Calculations on the band of the antisymmetric C-H stretch of CH3 bonded to Si (4 modes per cell) at the reacting site before the step O-H* + SiMe3(NMe2) → O-SiMe3* + HNMe2 on (101) face of α-cristobalite SiO2 bearing 2.4 –OSi(CH3)3 and 2.4 –OH groups per square nanometer (1.6 nm² cell) with rev-vdW-DF2 (remark: not checked against measurements; one of several forms of this termination) yield a surface-normal component of the infrared intensity per cell of 6.5 km/mol.